Formula; Space group; System; Functional; Result
NaO3Cl; P21/m; (001) surface, 18.7 Å film; DFT-PBE; calculated electronic band gap 5.07 eV
TaNbAsP; Imm2, No. 44; (100) slab, 10.1 Å film; DFT-PBE; density of states N(E) averaged over approximately E_F ± 0.2 eV 0.561 states/eV per atom